At the rev-vdW-DF2 level, a single Nb adatom on Si(111), with one H on each top Si atom (including any reaction with the surface) (remark: the same calculation in r2SCAN+rVV10 missed its lab check; it reacts with the surface, and a lower structure may well be missing; the program warned about an electronic state) shows a binding energy against the free atom (positive if bound) of 4.34 eV.

According to DFT (r2SCAN), grain-boundary Ni in fcc Cu (Σ9 asymmetric tilt, planes (111)/(-1-15), axis [1-10]) (most stable solute configuration, Γ = 1/1.00 atoms/nm²) has a shortest Ni-Cu distance from the solute of 2.40 Å, a Bader charge of the Ni solute of -0.11 e and a Voronoi volume of the Ni solute of 10.9 Å³.

According to harmonic transition-state theory on r2SCAN+rVV10//rev-vdW-DF2, the reaction Mo(CH2CHCH2)Cp(CO)2* → MoCp(CO)2* + CH2CHCH2* on Mo(110) precovered with 4.6 O per nm² (1.75 nm² cell) (remark: the same calculation in rev-vdW-DF2 missed its lab check on clean surfaces' barriers; any barrier to entering the layer is left out; may be too fast, as any rise to the separated fragments isn't counted) has a log10 of the reaction probability per collision from the gas (300 °C, if the layer doesn't block it) of 0.0.

According to PBEsol on r2SCAN geometries, Rh migration by the vacancy mechanism in WSi2 (space group I4/mmm) (on W's site, paired with a vacancy of W) (remark: not checked against measurements; an upper bound; activation energies built on it missed their lab check) has a migration barrier (within the (001) plane) of 6.72 eV, a upper bound on the migration barrier (in all three dimensions) of 7.71 eV and a top of the highest hop in which the guest moves (above the lowest guest-vacancy pair) of 5.59 eV.

At the hybrid DFT (HSE06) level, the F_{O}–Ca_{Al} complex in alpha-Al2O3 (space group R-3c) (charge -1, spin 1/2, about C1 symmetry, nucleus: Al with 5 O at 1.83 to 2.03 Å, with the most spin) (remark: this charge is never the stable one; the isotropic part lacks core polarization) shows an isotropic ²⁷Al hyperfine coupling a of 763 MHz and an axial ²⁷Al hyperfine coupling b (A∥ = a + 2b) of 29.7 MHz.

According to r2SCAN+rVV10, a gain peak (mostly the Si-H stretch of SiH2 bonded to C and Si) in the infrared difference spectrum (after less before, reacting groups only, field normal to the surface, 20 cm-1 line width) of the step SiH3CH3(g) → SiH2CH3* + H* (at the two atoms of one dimer (bare Si and bare Si)) on clean Si0.5Ge0.5(001)-2×1 slab (simulation cell of 2.5 nm²) (remark: the product may have lower forms) has a harmonic wavenumber of 2193 cm-1.

At the DFT (r2SCAN) level, an O atom (bonded to 1 Ga and 3 Zn; to 1 Ga and 2 Zn without the defect; 3.43 Å from the defect) at interstitial H (charge -1; as a hydroxyl; nearest metals Zn at 2.4 Å, Zn at 2.6 Å, Zn at 2.7 Å, Zn at 2.7 Å and Zn at 2.7 Å) in amorphous ternary oxide containing gallium and zinc in a mole ratio of 1 to 5 (remark: such values missed their lab check; a learned potential made the glass; metals trap two of the electrons, and in HSE06 such forms are almost never as stable as charge +1; includes a lasting rearrangement of the glass) shows a quadrupole coupling C_Q of ¹⁷O of -3.39 MHz and a field-gradient asymmetry η of 0.37.

According to rev-vdW-DF2, the band of the Si-O stretch of O bonded to Hf and Si (one mode per cell) at the reacting site after the step O-H* + Hf(MeCp)2Me(OMe) → O-Hf(MeCp)2Me* + MeOH on OH-terminated α-cristobalite SiO2(101) with 4.9 single Si-OH groups per nm² (simulation cell of 1.6 nm²) (remark: such values missed their lab check in r2SCAN+rVV10; the product may have lower forms) has a harmonic wavenumber of 997 cm-1.